DFT results

Mo(110) surface under thermal ALD of Mo with MoO2Br2, O2 and CH3OH supplied in turn (doses: 10 Pa for 2 s then 100 Pa for 10 s then 100 Pa for 10 s, with 5 s purges) was studied in a mean-field microkinetic model on RPBE//rev-vdW-DF2 (worse than guessing on published processes) (remark: this model missed its lab check; saturation is unsure, as dense layers rebuild the surface; no growth of Mo, with solid Mo4O11 favoured; that may be false, as this functional puts deposition too far uphill), where its net Mo gain per ALD cycle at a substrate temperature of 100 °C equals 0.00 atoms/nm², its net Mo gain per ALD cycle at a substrate temperature of 200 °C equals 0.00 atoms/nm², its net Mo gain per ALD cycle at a substrate temperature of 300 °C equals 0.00 atoms/nm² and its net Mo gain per ALD cycle at a substrate temperature of 400 °C equals 0.00 atoms/nm². thermal ALD of MoSi2 on Si-terminated tetragonal MoSi2(112) using MoBr4 and then SiH3CH3 (doses: 10 Pa for 2 s then 100 Pa for 10 s, with 5 s purges) was studied in a mean-field microkinetic model on r2SCAN+rVV10//rev-vdW-DF2 (worse than guessing on published processes) (remark: this model missed its lab check; growth from the precursor alone may be false; some by-products' volatility is assumed; saturation is unsure, as dense layers rebuild the surface; no growth of MoSi2, with solid C favoured; that may be false, as this functional puts deposition too far uphill; not yet steady), where its net Mo gain per ALD cycle at a substrate temperature of 300 °C equals 0.089 atoms/nm² and its net Si gain per ALD cycle at a substrate temperature of 300 °C equals 0.037 atoms/nm². thermal ALD of Mo3Si on Si-terminated Mo3Si(110) from MoH2Cp2, then SiH3N(CH3)2 (doses: 10 Pa for 2 s then 100 Pa for 10 s, with 5 s purges) was studied in a mean-field microkinetic model on r2SCAN+rVV10//rev-vdW-DF2 (worse than guessing on published processes) (remark: this model missed its lab check; growth from the precursor alone may be false; the model has no sink for the precursor's carbon, so any that stays limits growth; no growth of Mo3Si, with solid C favoured; that may be false, as this functional puts deposition too far uphill), where its net Mo gain per ALD cycle at a substrate temperature of 300 °C equals 0.00 atoms/nm² and its net Si gain per ALD cycle at a substrate temperature of 300 °C equals 0.00 atoms/nm².